First-principles data

According to HSE06, As incorporated on the Zn sublattice (AsZn) in zinc-blende ZnTe (charge +1) (remark: from a small supercell, whose images affect the defect strongly) has an on-site IFC of As (isotropic) of 6.8 eV/Å².